Simulation summary

When MnS2 (space group Pmn21) is calculated with r2SCAN+rVV10 shifted to the HSE06 gap, the index of refraction for a-polarized light (589 nm) is 3.82, the refractive index along the b axis at 589 nm is 4.50 and the refractive index for 589 nm light polarised parallel to the c-axis is 3.63. In the lab, MnS2 (hauerite, Pa-3) shows a refractive index of 2.69 (single crystal, at 671 nm, lithium light).

We ran r2SCAN shifted to the HSE06 gap on Bi2YO4Cl (space group P4/mmm) and found that its refractive index for 589 nm light polarised normal to the c axis is 2.32 and its refractive index for 589 nm light polarised parallel to the c-axis is 2.24.

When Na2PaNpO6 (space group P21/c) is calculated with r2SCAN shifted to the HSE06 gap, the refractive index n at 58° from [100] (λ = 589 nm) is 2.00, the n at 589 nm along the indicatrix axis 24° from the crystallographic c axis is 2.05 and the refractive index along the b axis at 589 nm is 2.06.

When BaNaBS3 (space group C2/m) is calculated with r2SCAN shifted to the HSE06 gap, the n at 589 nm along the indicatrix axis 33° from the crystallographic c axis is 1.97, the refractive index along the b axis at 589 nm is 2.24 and the refractive index n at 20° from [100] (λ = 589 nm) is 2.24.

We ran r2SCAN shifted to the HSE06 gap on Y4BaSi5O17 (space group P21/m) and found that its refractive index along the b axis at 589 nm is 1.71, its refractive index for 589 nm light polarised parallel to the c-axis is 1.73 and its index of refraction for 589 nm light polarized perpendicular to the bc-plane is 1.74.

When Sr2Ag2IrO6 (space group C2/m) is calculated with r2SCAN shifted to the HSE06 gap, the refractive index along the b axis at 589 nm is 2.43, the refractive index n at 30° from [100] (λ = 589 nm) is 2.40 and the n at 589 nm along the indicatrix axis 34° from the crystallographic c axis is 2.93.

When MnRbSbI6 (space group P312) is calculated with r2SCAN+U+rVV10 shifted to the HSE06 gap, the refractive index for 589 nm light polarised normal to the c axis is 2.49 and the refractive index for 589 nm light polarised parallel to the c-axis is 2.36.

When Sm2Si2O7 (space group P21/c) is calculated with r2SCAN shifted to the HSE06 gap, the refractive index along the b axis at 589 nm is 1.81, the refractive index n at 28° from [100] (λ = 589 nm) is 1.82 and the n at 589 nm along the indicatrix axis 46° from the crystallographic c axis is 1.84. As measured, Sm2Si2O7 (phase not stated) has a refractive index of 1.765 (at 589 nm, least principal value).

We ran r2SCAN+U+rVV10 shifted to the HSE06 gap on FePbRbBr5 (space group C2/c) and found that its refractive index n at 34° from [100] (λ = 589 nm) is 1.92, its refractive index along the b axis at 589 nm is 1.96 and its n at 589 nm along the indicatrix axis 11° from the crystallographic c axis is 1.96.

We ran r2SCAN+U shifted to the HSE06 gap on NaCoScCl6 (space group P-31c) and found that its refractive index for 589 nm light polarised normal to the c axis is 1.83 and its refractive index for 589 nm light polarised parallel to the c-axis is 1.79.

We ran r2SCAN+rVV10 shifted to the HSE06 gap on AuPd2F11 (space group Ibam) and found that its index of refraction for a-polarized light (589 nm) is 2.19, its refractive index along the b axis at 589 nm is 1.83 and its refractive index for 589 nm light polarised parallel to the c-axis is 2.24.

We ran r2SCAN+rVV10 shifted to the HSE06 gap on CsRbSb2Se4 (space group C2) and found that its refractive index along the b axis at 589 nm is 2.25, its refractive index n at 15° from [100] (λ = 589 nm) is 2.60 and its n at 589 nm along the indicatrix axis 15° from the crystallographic c axis is 3.37.

When Y3PrS6 (space group P21/m) is calculated with r2SCAN shifted to the HSE06 gap, the refractive index n at 4° from [100] (λ = 589 nm) is 2.62, the refractive index along the b axis at 589 nm is 2.65 and the 589 nm index of refraction with vibration direction nearly normal to (001) is 2.66.

We ran r2SCAN+U shifted to the HSE06 gap on Sr2AlMoO6 (space group I4/mmm) and found that its refractive index for 589 nm light polarised normal to the c axis is 2.24 and its refractive index for 589 nm light polarised parallel to the c-axis is 2.36.

We ran r2SCAN shifted to the HSE06 gap on CdHfP2O8 (space group C2/m) and found that its refractive index along the b axis at 589 nm is 1.70, its n at 589 nm along the indicatrix axis 33° from the crystallographic c axis is 1.74 and its refractive index n at 30° from [100] (λ = 589 nm) is 1.76.

We ran r2SCAN+rVV10 shifted to the HSE06 gap on Cs2PuCl6 (cesium hexachloroplutonate(IV)) (space group P-3m1) and found that its refractive index for 589 nm light polarised normal to the c axis is 1.83 and its refractive index for 589 nm light polarised parallel to the c-axis is 1.78. Measurements on it find a refractive index of 1.728 (at 589 nm, middle principal value) and a refractive index of 1.699 (at 589 nm, least principal value).

We ran r2SCAN+rVV10 shifted to the HSE06 gap on RbSrBeCl5 (space group C2/c) and found that its n (λ = 589 nm, E nearly ⊥ bc) is 1.61, its n at 589 nm along the indicatrix axis 6° from the crystallographic c axis is 1.62 and its refractive index along the b axis at 589 nm is 1.63.

When NpMnTlSe3 (space group P21/m) is calculated with r2SCAN+rVV10 shifted to the HSE06 gap, the n at 589 nm along the indicatrix axis 48° from the crystallographic c axis is 2.45, the refractive index n at 34° from [100] (λ = 589 nm) is 2.81 and the refractive index along the b axis at 589 nm is 3.52.

We ran r2SCAN shifted to the HSE06 gap + spin-orbit coupling on Bi2Ba3F12 (space group P1) and found that its real part of the refractive index at 589 nm with the electric field 46° off the b axis is 1.64, its refractive index n at 19° from [100] (λ = 589 nm) is 1.67 and its n at 589 nm along the indicatrix axis 7° from the crystallographic c axis is 1.68.

When ZnFeTiP3O12 (space group R3c) is calculated with r2SCAN+U shifted to the HSE06 gap, the refractive index for 589 nm light polarised normal to the c axis is 1.85 and the refractive index for 589 nm light polarised parallel to the c-axis is 1.86.

When V3AgO8 (space group P-3m1) is calculated with r2SCAN shifted to the HSE06 gap, the refractive index for 589 nm light polarised normal to the c axis is 2.86 and the refractive index for 589 nm light polarised parallel to the c-axis is 3.35.

When C16H16N2O4 (space group P-1) is calculated with r2SCAN+rVV10 shifted to the HSE06 gap, the refractive index n at 42° from [100] (λ = 589 nm) is 1.51, the real part of the refractive index at 589 nm with the electric field 48° off the b axis is 1.99 and the n at 589 nm along the indicatrix axis 41° from the crystallographic c axis is 2.03.

We ran r2SCAN+U shifted to the HSE06 gap on WSnF5 (space group C2/c) and found that its refractive index along the b axis at 589 nm is 1.79, its n (λ = 589 nm, E nearly ⊥ bc) is 1.85 and its n at 589 nm along the indicatrix axis 3° from the crystallographic c axis is 1.87.

We ran r2SCAN+rVV10 shifted to the HSE06 gap on ZnK6S4 (space group P63mc) and found that its refractive index for 589 nm light polarised normal to the c axis is 1.96 and its refractive index for 589 nm light polarised parallel to the c-axis is 1.95.

When Pa2Li3KSe6 (space group C2/m) is calculated with r2SCAN+rVV10 shifted to the HSE06 gap, the n at 589 nm along the indicatrix axis 15° from the crystallographic c axis is 2.36, the real part of the refractive index at 589 nm with the electric field 20° off the b axis is 2.55 and the refractive index n at 32° from [100] (λ = 589 nm) is 2.63.

We ran r2SCAN shifted to the HSE06 gap + spin-orbit coupling on YSrTlCl6 (space group P-31c) and found that its refractive index for 589 nm light polarised normal to the c axis is 1.78 and its refractive index for 589 nm light polarised parallel to the c-axis is 1.76.

When TaO3H (space group P1) is calculated with r2SCAN shifted to the HSE06 gap, the refractive index n at 55° from [100] (λ = 589 nm) is 2.02, the n at 589 nm along the indicatrix axis 17° from the crystallographic c axis is 2.08 and the real part of the refractive index at 589 nm with the electric field 31° off the b axis is 2.13.

We ran r2SCAN shifted to the HSE06 gap on Li2K2SeS (space group P4mm) and found that its refractive index for 589 nm light polarised normal to the c axis is 1.99 and its refractive index for 589 nm light polarised parallel to the c-axis is 2.01.

When SnSr3At2 (space group Immm) is calculated with r2SCAN shifted to the HSE06 gap + spin-orbit coupling, the index of refraction for a-polarized light (589 nm) is 2.92, the refractive index along the b axis at 589 nm is 2.88 and the refractive index for 589 nm light polarised parallel to the c-axis is 3.13.

We ran r2SCAN+rVV10 shifted to the HSE06 gap on C10H22Cl6Ga2Se2 (space group P-1) and found that its refractive index n at 19° from [100] (λ = 589 nm) is 1.71, its real part of the refractive index at 589 nm with the electric field 39° off the b axis is 1.76 and its n at 589 nm along the indicatrix axis 15° from the crystallographic c axis is 1.79.

We ran r2SCAN shifted to the HSE06 gap on HgCuSeCl (space group Pbam) and found that its index of refraction for a-polarized light (589 nm) is 2.98, its refractive index along the b axis at 589 nm is 3.35 and its refractive index for 589 nm light polarised parallel to the c-axis is 2.59.

We ran r2SCAN+rVV10 shifted to the HSE06 gap on SrCs2BrCl3 (space group Immm) and found that its index of refraction for a-polarized light (589 nm) is 1.60, its refractive index along the b axis at 589 nm is 1.61 and its refractive index for 589 nm light polarised parallel to the c-axis is 1.61.